Calculated properties

- Sr8Bi11TaO38 [P2]: r²SCAN bulk modulus B0 57 GPa
- Al5 Pt1 Y1 [P4/mmm]: r²SCAN mean atomic volume 18.2 Å³ per atom
- 1T-HfS2 [P-3m1], substitutional vanadium on the hafnium site: the study of a defect in HSE06 (with r2SCAN+rVV10's lattice and size correction) acceptor transition level of the defect above the valence band maximum (HSE06) 0.43 eV, HSE06 depth of the defect's deepest level from the nearer band edge 0.43 eV
- I1 Pr2 Zn2 [P6_3/mmc]: r2SCAN+rVV10 ρ_calc 6.58 g/cm^3, energy above the lowest-energy combination of other phases 12 meV atom⁻¹, density of states at the Fermi level 0.68 per eV per atom